First-principles data

Compound & System & Theory & Remark & Result \\
\hline
hydroxylated α-cristobalite SiO$_{2}$(101) (single silanols, 4.9 OH/nm²) & C atom (in C8H19MoN2S; bonded to N and 3 C; one of 2 alike) of the adsorbed product of the step O-Mo(NtBu)2(NMe2)* + H2S → O-Mo(NtBu)2(SH)* + HNMe2 (earlier: Mo(NtBu)2(NMe2)2 binds at O-H and loses NMe2 as HNMe2), surface coverage 0.61 nm⁻² & r2SCAN ΔSCF on r2SCAN+rVV10 geometries & its lab check passed, but had no case like this; the product may have lower forms & C 1s core ionization energy (relative to the vacuum level of the surface with no adsorbate, calibrated using one experimental peak) 291.31 eV \\
hydroxylated (1$\bar{1}$02) surface of α-Al$_{2}$O$_{3}$ with OH coverages of 4.1 nm⁻² (terminal) and 4.1 nm⁻² (bridging) & C atom (bonded to 2 H, C and S) of intact adsorbed EtSH, surface coverage 0.82 nm⁻² & HSE06 ΔSCF on r2SCAN+rVV10 geometries & its lab check passed, but had no case like this; at best metastable, as a reacted form is lower & C 1s core ionization energy (relative to the vacuum level of the surface with no adsorbate, calibrated using one experimental peak) 290.46 eV \\
Ru(0001) surface with a 1/4 ML p(2×2) oxygen adlayer in hcp hollow sites & C atom (in C8H20N2Si; bonded to 3 C and N; C-C 1.52 to 1.53 Å, C-N 1.52 Å) of reacted SiH2(NHtBu)2 (split into C8H20N2Si (on O and Ru) and 2 × H (on Ru)), surface coverage 0.57 nm⁻² & r2SCAN ΔSCF on r2SCAN+rVV10 geometries & its lab check passed, but had no case like this; other products may be lower & C 1s core-level binding energy relative to E$_{F}$ (calibrated against one experimental peak) 285.91 eV \\
monoclinic HfO$_{2}$ ($\bar{1}$11) surface after fluorination (18.3 × 10¹⁴ F atoms/cm²) & C atom (bonded to 3 H and Al; one of 2 alike) of intact adsorbed AlMe2(OiPr), surface coverage 0.76 nm⁻² & r2SCAN ΔSCF on r2SCAN+rVV10 geometries & its lab check passed, but had no case like this; the surface is metastable, as it has a lower form; a bond of the surface opens & C 1s core ionization energy (relative to the vacuum level of the surface with no adsorbate, calibrated using one experimental peak) 289.46 eV \\
non-crystalline Si$_{3}$N$_{4}$ functionalized with NH$_{2}$ at 4.3 groups/nm² and NH at 4.3 groups/nm² & C atom (in a molecule with no bond to the surface; bonded to 3 H and O) of intact adsorbed MeOH, surface coverage 0.86 nm⁻² & HSE06 ΔSCF on r2SCAN+rVV10 geometries & its lab check passed, but had no case like this; one small patch, and a learned potential made the glass; the surface is metastable, as it has a lower form & C 1s core ionization energy (relative to the vacuum level of the surface with no adsorbate, calibrated using one experimental peak) 290.64 eV \\
bare Mo(110) slab & C atom (bonded to 3 C and Ru) of intact adsorbed Ru(EtCp)2, surface coverage 0.89 nm⁻² & PBEsol ΔSCF on r2SCAN+rVV10 geometries & its lab check passed, but had no case like this; partly dissociated, with a bond stretched by over 18% & C 1s core-level binding energy relative to E$_{F}$ (calibrated against one experimental peak) 284.91 eV \\
OH-terminated m-ZrO$_{2}$($\bar{1}$11) (4.5 bridging OH nm⁻²) & C atom (bonded to H, 2 C and Pt, and to Zr of the surface) of intact adsorbed Pt(MeCp)Me3, surface coverage 0.75 nm⁻² & HSE06 ΔSCF on r2SCAN+rVV10 geometries & its lab check passed, but had no case like this & C 1s core ionization energy (relative to the vacuum level of the surface with no adsorbate, calibrated using one experimental peak) 289.29 eV \\